First-principles data

crystal & space group & system & expt. & functional & remark & result \\
\hline
Mo2Re2S7Se & Pm & neutral Mo vacancy (next to 5 S and 1 Se), 24-atom cell, from the pure elements & - & SevenNet-0 (machine-learned potential) & doubtful: it includes the strain energy of another functional's geometry & formation energy E_f 4.30 eV \\
BaPbHgO2Br2 & Cm & - & - & r2SCAN+rVV10 & - & formation energy per atom -1.74 eV/atom \\
CaN6 & Fddd & - & bulk modulus = 31 GPa & DFT (PBEsol) & - & bulk modulus K 50 GPa \\
Nb8Ni & I4/mmm & - & - & PET-OMat-S (machine-learned potential) & without LO-TO splitting & maximum zone-center phonon frequency (no LO-TO splitting) 220 1/cm \\
Zr4BN3 & Pm-3m & neutral vacant B site (Va_B), supercell of 32 atoms & - & r2SCAN meta-GGA & - & N(E) within ~0.4 eV of EF 0.296 states/eV per atom \\
Pb4SnSe5 & C2/m & - & - & r2SCAN meta-GGA & doubtful & average electron effective mass 0.13 mₑ \\
Ba4Hf2ZrTiS12 & I4mm & - & - & evGW@r2SCAN & - & theoretical band-gap energy 1.57 eV \\
PbSn4STe4 & I4/mmm & - & - & rVV10 & doubtful: it includes the strain energy of another functional's geometry & formation energy per atom -0.35 eV/atom \\
CrPd2Au & P4/mmm & Ni incorporated on the Cr sublattice (Ni_Cr), 1/8 substitution & - & r2SCAN meta-GGA & - & total magnetization of the cell 27.15 μB; maximum site-projected spin moment 3.675 μB \\
AgBr3 & R-3m & (10-10) surface, 12.1-Å-thick slab & - & HSE06 hybrid DFT & - & EA 5.96 eV \\
Mg2SiO4 & Fd-3m & Te substituting for Mg, 1 in 8 & undoped Mg2SiO4 (forsterite, Pnma): optical gap = 7.5 eV (single crystal, onset of absorption, possibly excitonic, band gap may be higher, optical transmission) & DD-RSH-CAM & - & theoretical maximum gap around the Fermi energy 5.761 eV; theoretical E_LUMO − E_HOMO 5.761 eV \\
Y3Ni2Si2 & Immm & (010) surface, 6.1-Å-thick slab & - & r2SCAN meta-GGA & - & surface energy 1.61 J/m2 \\
Pt2Cu & Cmcm & (100) surface, 3.8 Å film & - & r2SCAN meta-GGA & - & N(E) within ~0.2 eV of EF 1.312 states/eV per atom \\
HfZrTi2N4 & P4mm & - & - & r2SCAN meta-GGA & - & cell length a 3.129 angstrom; cell parameter along the c axis 8.830 angstrom \\
α-tin selenide & - & nanosheet, layer count 3 & - & r2SCAN+rVV10 & - & directional harmonic mean hole mass ⟨1/mh*⟩⁻¹ 0.209 mₑ \\
CaMgN12 & F222 & - & - & DFT-LDA & doubtful: it includes the strain energy of another functional's geometry & formation energy referenced to the Fddd phases of CaN6 and MgN6 3.679 meV atom⁻¹ \\
Zn5SSe2Te2 & I-4m2 & (100) surface, 8.2 Å film & - & DFT (PBEsol) & - & theoretical minimum direct band gap 1.530 eV \\
CaHfNi2 & P4/mmm & - & - & DFT-LDA & - & N(E) within ~0.4 eV of EF 0.632 states/eV per atom \\
Ba2Sr4Bi3O2 & I4/mmm & (101) surface, 9.9-Å-thick slab & - & HSE06 hybrid DFT & - & electron work function 2.94 eV \\
Mg2CoWO6 & R3 & - & - & PBEsol+DMFT & - & largest long-lived d-shell local moment in the paramagnetic state 2.839 μB; maximum instantaneous local moment of a d shell 2.870 μB \\
Ba2PtCu & R3m & - & - & DFT (PBEsol) & - & formation energy per atom -0.41 eV/atom \\
ScAgGe & P-6m2 & Ga incorporated on the Ge sublattice (Ga_Ge), 1/12 substitution & - & SG4 & doubtful: it includes the strain energy of another functional's geometry & substitution energy E_sub 0.09 eV \\
MgCd2O3 & Cmc2_1 & (100) surface, 10.5-Å-thick slab & - & r2SCAN meta-GGA & - & E_vac − E_VBM 6.01 eV \\
ScTaCo2Bi2 & Pmn21 & (100) surface, 8.6 Å film & - & HSE06 hybrid DFT & - & ⟨dNN⟩ 2.479 angstrom; film thickness measured between the outermost atomic centers 7.051 angstrom; shortest nearest-neighbor distance 2.331 angstrom \\